First-principles data

Calculations on PbP2O6F2 in P-3, No. 147 with SevenNet-0+D3(BJ) (machine-learned potential) (remark: doubtful: it relaxed to a cell whose proportions differ from the given one's by over 8%) yield an average volume per atom of 15 Å3/atom.